trigonal GaBNP (P3m1, no. 156) (at 2 GPa) was studied in vdW-DF-C09, where its density of states within about 0.2 eV of the Fermi level equals 0.159 states/eV per atom and its mean Fermi velocity equals 12.06 10⁵ m/s. Within PBEsol, trigonal ScInAl₂N₄ (P3m1, no. 156) (at 1.5 GPa) (remark: without LO-TO splitting) is found to have a highest zone-center phonon frequency of 759 cm-1. tetragonal Cs₂BaV₄O₁₂ (P4/mmm, no. 123) was studied in SevenNet-0 (machine-learned potential), where its elastic constant C44 equals 10.11 GPa, its Poisson's ratio (Hill average) equals 0.342, its longitudinal speed of sound in a polycrystal equals 4.069 km/s, its transverse speed of sound in a polycrystal equals 1.996 km/s and its elastic Debye temperature equals 242.7 K. SrIn2Si2 (I4/mmm) was studied in r2SCAN+D4, where its calculated band gap equals 0.0 eV.